Calculated properties

| Formula | Symmetry | System | Theory | Conduction band minimum below the vacuum level [eV] |
|---|---|---|---|---|
| YMoN3 | Ama2, no. 40 | (100) facet, film thickness 11.2 Å | HSEsol | 2.7 |